Computed values

According to HISS, a Si dangling bond (backed by three O) with added NH2 near the interface of SiO2 on Si(110) (depth in a-SiO2 = 4.3 Å, relative to interface 2) (remark: one site in one model; the site was built around H, so may be tight; a lower structure may be missing; not checked against measurements) has a binding energy (positive if bound) relative to a free NH2 radical, charge 0 before and after of 5.09 eV, a binding energy (positive if bound) relative to a free NH2 radical, Fermi level at the VBM of Si of 4.00 eV, an Eb relative to an isolated NH2 radical (positive if bound), EF at midgap of Si of 4.71 eV and an energy to remove the bound NH2 as a free radical, with EF at the CBM of Si of 5.09 eV. According to hybrid DFT (HSE06), a Ga dangling bond (backed by three N) with added NH2 near the interface of Si3N4 on the polar faces of Al0.25Ga0.75N (0.6 Å into the Al0.25Ga0.75N from interface 1, the metal face, (0001), of Al0.25Ga0.75N against Si3N4) (remark: one site in one model; the site was built around H, so may be tight; a lower structure may be missing; the passivant also bonds to other atoms; its depth differs with its charge; not checked against measurements) has a binding energy (positive if bound) relative to a free NH2 radical, charge 0 before and after of 4.57 eV and a NH2 binding energy vs. the free radical, positive when bound, EF at Al0.25Ga0.75N mid-gap of 3.54 eV. At the DFT (r2SCAN) level, dangling bond on a Si atom bonded to three Si, with added NH2, near the interface of Al2O3 on Si(001) (depth 0.9 Å in the Si, upper (001) face against Al2O3, interface 1) (remark: one site in one model; the site was built around H, so may be tight; a lower structure may be missing; the passivant also bonds to other atoms; its depth differs with its charge; not checked against measurements) shows a binding energy (positive if bound) relative to a free NH2 radical, charge 0 before and after of 3.69 eV, a binding energy (positive if bound) relative to a free NH2 radical, Fermi level at the VBM of Si of 3.69 eV, an Eb relative to an isolated NH2 radical (positive if bound), EF at midgap of Si of 3.69 eV and an energy to remove the bound NH2 as a free radical, with EF at the CBM of Si of 3.31 eV.